Ca2Ge3Pt4Y (space group P-4m2, tetragonal) | r2SCAN | width of hyperbolic range: 0.00 eV | mean interband ε2 from 800 to 2500 nm: 35
HgMn5Cl12 (space group C2/m) | r2SCAN+U+rVV10 shifted to the HSE06 gap | refractive index at 589 nm (perpendicular to the ab plane): 1.85 | refractive index at 589 nm (along b): 1.91 | refractive index at 589 nm (along a): 1.91